Relaxed structures from a DFT study of these cases:
- the reaction Hf(OiPr)* + F* + iPrOH(g) → Hf(OiPr)2* + HF(g) at a top Hf atom (originally bonded to 6 F; already out on the surface, 6.3 Å from its lattice site) on fluorinated monoclinic HfO2(-111), with 18.3 F per nm²
- the reaction Hf(OiPr)2* + 2 F* → Hf vacancy + HfF2(OiPr)2(g) at a top Hf atom (originally bonded to 6 F; already out on the surface, 6.3 Å from its lattice site) on fluorinated monoclinic HfO2(-111), with 18.3 F per nm²
- the reaction Hf* + 4 F* → Hf vacancy + HfF4(g) at a top Hf atom (originally bonded to 6 F; already out on the surface, 6.3 Å from its lattice site) on fluorinated monoclinic HfO2(-111), with 18.3 F per nm²
- the reaction Hf* + 4 F* + 2 iPrOH(g) → Hf vacancy + HfF2(OiPr)2(g) + 2 HF(g) at a top Hf atom (originally bonded to 6 F; already out on the surface, 6.3 Å from its lattice site) on fluorinated monoclinic HfO2(-111), with 18.3 F per nm²
- a top Hf atom (originally bonded to 6 F; already out on the surface, 6.3 Å from its lattice site) carrying 1 OiPr (the surface has 1 F fewer) on fluorinated monoclinic HfO2(-111), with 18.3 F per nm²
- a top Hf atom (originally bonded to 6 F; already out on the surface, 6.3 Å from its lattice site) carrying 2 OiPr (the surface has 2 F fewer) on fluorinated monoclinic HfO2(-111), with 18.3 F per nm²

They can include metastable forms and reference structures, such as a clean host or a free molecule. Learned potentials proposed many of the starting structures, and made any amorphous part.

A slab (C6F46H14Hf36O50), relaxed in r2SCAN+rVV10 with the first 48 atoms held:
152
Lattice="11.8704 0 0 -4.9449 11.0328 0 0 0 30" pbc="T T F"
F 9.338 1.95 6.002
F 3.736 5.632 6
F -1.868 9.308 6
F 6.496 1.331 6.55
F 0.893 5.012 6.549
F 7.156 8.689 6.55
F 2.478 2.904 6.79
F 8.741 6.584 6.793
F 3.136 10.257 6.793
F -0.059 2.375 6.91
F 6.208 6.051 6.912
F 0.603 9.726 6.913
F 7.902 3.656 7.112
F 2.297 7.333 7.113
F -3.308 11.009 7.113
F 10.588 0.273 7.436
F 4.982 3.952 7.436
F -0.624 7.63 7.437
O 4.238 0.622 7.831
Hf 9.644 2.478 7.787
O -1.368 4.301 7.831
Hf 4.039 6.155 7.787
O 4.898 7.978 7.832
Hf -1.566 9.832 7.787
Hf 6.326 0.195 8.047
Hf 0.721 3.875 8.045
Hf 6.986 7.552 8.046
Hf 3.796 2.488 8.232
Hf -1.809 6.166 8.234
Hf 4.457 9.844 8.233
F 8.348 0.873 8.5
F 2.743 4.551 8.499
F -2.862 8.229 8.502
Hf 0.484 0.349 8.714
Hf 6.749 4.027 8.713
Hf 1.143 7.705 8.713
F 1.806 2.053 8.871
O 5.873 2.157 8.941
F 8.072 5.729 8.873
O 0.267 5.835 8.941
F 2.467 9.407 8.875
O 6.533 9.512 8.942
O -0.677 2.062 9.205
O 5.588 5.74 9.205
O -0.017 9.419 9.206
O 8.494 3.226 9.455
O 2.889 6.904 9.455
O -2.716 10.583 9.456
O 3.799 2.889 10.19
O -1.787 6.597 10.167
O 4.472 10.301 10.171
O 6.601 0.19 10.499
O 1.01 3.868 10.519
O 7.261 7.554 10.48
O 0.218 0.275 10.797
O 6.479 3.934 10.818
O 0.882 7.622 10.82
Hf 5.493 1.981 11.115
Hf -0.113 5.66 11.122
Hf 6.135 9.334 11.098
Hf -0.279 2.31 11.24
O 4.861 7.773 11.223
O 4.204 0.42 11.306
O -1.389 4.083 11.268
Hf 5.981 5.996 11.292
Hf 0.396 9.671 11.308
Hf 8.535 3.496 11.523
O 4.025 5.358 11.53
Hf 2.934 7.156 11.49
Hf -2.671 10.838 11.483
O 9.666 1.696 11.621
O -1.562 9.052 11.582
Hf -2.845 7.457 11.721
Hf 8.385 0.1 11.766
Hf 2.787 3.783 11.783
O 8.026 5.544 11.989
O 2.463 9.207 12.031
O 1.761 1.828 12.052
O 7.228 1.888 12.311
O 1.644 5.598 12.332
O -3.973 9.288 12.268
O -1.201 6.496 12.635
O 4.499 2.864 12.714
O 5.114 10.169 12.66
F -0.186 2.681 13.325
O 5.984 6.299 13.33
O 0.527 10.045 13.344
O 8.654 3.677 13.599
O 3.276 7.335 13.572
O -2.357 10.947 13.698
O 2.399 3.678 13.902
O -3.265 7.342 13.866
O 8.062 0.025 13.964
F 0.73 7.525 13.959
Hf 7.651 5.398 14.109
Hf 1.45 1.725 14.168
Hf 2.196 9.089 14.151
O 0.202 0.153 14.304
Hf -3.536 9.351 14.43
Hf 7.693 2.114 14.486
F 0.02 5.164 14.494
Hf 2.002 5.716 14.536
F 6.272 8.74 14.589
F 5.672 1.368 14.737
Hf 4.467 3.387 14.746
O 6.424 3.798 14.706
Hf -1.255 6.869 14.679
Hf 5.206 10.788 14.696
F 9.769 1.719 14.765
O 4.025 5.314 14.928
O -1.541 8.876 14.869
Hf -0.616 10.666 14.967
F 3.35 1.593 15.102
Hf 4.907 7.101 15.053
F 4.011 9.108 15.238
F 9.288 5.508 15.436
F 6.748 6.326 15.716
F 2.352 7.399 15.729
F 1.17 9.815 15.741
F 1.06 2.388 15.976
F 1.813 4.885 16.333
F -0.325 6.914 16.348
F -3.753 9.521 16.305
F 7.724 1.902 16.37
F 5.448 10.723 16.571
F 3.902 3.293 16.671
F -0.923 10.829 16.822
F 4.779 7.259 16.921
H -1.415 4.286 17.256
Hf 1.968 3.34 17.916
H 10.038 2.004 18.13
C -1.191 4.062 18.309
H -2.738 10.577 18.332
O 0.18 3.723 18.372
O 2.249 1.566 18.496
H 8.777 3.115 18.678
H -0.086 0.363 18.784
C 9.839 2.878 18.751
H -0.801 6.122 18.812
C 2.044 0.299 19.106
F 2.954 4.427 19.123
C -1.441 5.305 19.143
H -2.484 5.618 19.059
C 0.616 0.2 19.603
H 4.081 0.201 19.798
H 10.068 2.625 19.789
H -4.52 10.241 20.019
C 3.073 0.117 20.205
H -1.228 5.096 20.194
H 0.43 0.947 20.379
H -1.978 10.167 20.668
H 2.942 0.88 20.975

A slab (C6F46H14Hf36O50), relaxed in r2SCAN+rVV10 with the first 48 atoms held:
152
Lattice="11.8704 0 0 -4.9449 11.0328 0 0 0 30" pbc="T T F"
F 9.338 1.95 6.002
F 3.736 5.632 6
F -1.868 9.308 6
F 6.496 1.331 6.55
F 0.893 5.012 6.549
F 7.156 8.689 6.55
F 2.478 2.904 6.79
F 8.741 6.584 6.793
F 3.136 10.257 6.793
F -0.059 2.375 6.91
F 6.208 6.051 6.912
F 0.603 9.726 6.913
F 7.902 3.656 7.112
F 2.297 7.333 7.113
F -3.308 11.009 7.113
F 10.588 0.273 7.436
F 4.982 3.952 7.436
F -0.624 7.63 7.437
O 4.238 0.622 7.831
Hf 9.644 2.478 7.787
O -1.368 4.301 7.831
Hf 4.039 6.155 7.787
O 4.898 7.978 7.832
Hf -1.566 9.832 7.787
Hf 6.326 0.195 8.047
Hf 0.721 3.875 8.045
Hf 6.986 7.552 8.046
Hf 3.796 2.488 8.232
Hf -1.809 6.166 8.234
Hf 4.457 9.844 8.233
F 8.348 0.873 8.5
F 2.743 4.551 8.499
F -2.862 8.229 8.502
Hf 0.484 0.349 8.714
Hf 6.749 4.027 8.713
Hf 1.143 7.705 8.713
F 1.806 2.053 8.871
O 5.873 2.157 8.941
F 8.072 5.729 8.873
O 0.267 5.835 8.941
F 2.467 9.407 8.875
O 6.533 9.512 8.942
O -0.677 2.062 9.205
O 5.588 5.74 9.205
O -0.017 9.419 9.206
O 8.494 3.226 9.455
O 2.889 6.904 9.455
O -2.716 10.583 9.456
O 3.791 2.897 10.182
O -1.788 6.578 10.191
O 4.486 10.304 10.158
O 6.599 0.192 10.478
O 1.013 3.875 10.532
O 7.27 7.563 10.503
O 0.219 0.267 10.806
O 6.477 3.946 10.818
O 0.879 7.612 10.825
Hf 5.48 1.983 11.103
Hf -0.112 5.659 11.128
Hf 6.157 9.337 11.109
O 4.851 7.787 11.207
O 4.203 0.412 11.261
Hf -0.276 2.308 11.251
O -1.381 4.088 11.286
Hf 5.973 6.005 11.301
Hf 0.372 9.679 11.306
Hf 8.538 3.508 11.516
O 4.008 5.369 11.549
Hf 2.935 7.166 11.479
O -1.569 9.031 11.55
Hf -2.673 10.824 11.509
O 9.666 1.702 11.609
Hf 8.382 0.113 11.708
Hf 2.797 3.761 11.791
Hf -2.849 7.467 11.755
O 8.027 5.549 11.988
O 2.433 9.229 11.998
O 1.743 1.821 12.08
O 7.233 1.895 12.275
O -3.965 9.276 12.326
O 1.628 5.603 12.373
O 5.087 10.18 12.629
O 4.479 2.841 12.678
O -1.141 6.498 12.719
F -0.181 2.642 13.329
O 5.979 6.351 13.321
O 0.429 9.958 13.373
O 8.689 3.674 13.584
O 3.216 7.371 13.576
O -2.27 10.983 13.603
O 8.029 0.018 13.897
O 2.391 3.651 13.912
O -3.216 7.341 13.877
Hf 7.626 5.393 14.082
Hf 2.157 9.155 14.086
O 0.179 0.118 14.242
Hf 1.482 1.647 14.178
F 0.748 7.432 14.304
Hf 7.663 2.1 14.407
O 6.439 3.759 14.534
Hf 2.102 5.686 14.479
F 6.176 8.744 14.479
F 5.593 1.308 14.594
Hf -3.567 9.366 14.576
Hf 5.176 10.771 14.643
F 0.001 5.036 14.677
Hf -1.295 6.873 14.722
F 9.734 1.699 14.768
Hf 4.494 3.362 14.771
O 4.069 5.3 14.887
O -1.504 8.82 15.024
Hf 4.874 7.13 15.128
Hf -0.705 10.693 15.112
F 3.275 1.713 15.268
F 3.939 9.153 15.267
F 9.24 5.469 15.418
F 6.653 6.179 15.714
F 1.162 9.74 15.733
F 0.575 2.535 15.845
F 2.649 7.17 15.855
F -2.83 10.802 15.911
F 7.87 8.55 16.242
F 7.604 1.684 16.267
F 1.883 4.778 16.294
F 5.598 10.671 16.498
F 4.771 3.196 16.647
O -0.521 6.313 16.669
Hf -0.114 4.244 16.872
F 4.441 0.012 16.962
F 4.968 7.45 16.982
H 7.45 4.034 17.241
O 10.082 3.599 17.424
H -1.746 8.695 17.598
H 0.801 8.459 17.74
H -2.761 7.253 17.801
C -0.64 6.891 18.036
H 8.818 2.165 18.115
C -1.863 7.762 18.149
C 7.877 4.087 18.242
H 1.509 6.924 18.282
C 9.089 3.189 18.377
C 0.652 7.59 18.382
H 8.139 5.126 18.46
F 0.725 4.112 18.552
H -0.775 6.024 18.698
H 7.098 3.773 18.938
H -2.014 8.024 19.198
H 0.604 7.938 19.415
H 10.584 2.598 19.823
C 9.693 3.224 19.766
H -1.901 4.244 20.045
H 8.966 2.857 20.492
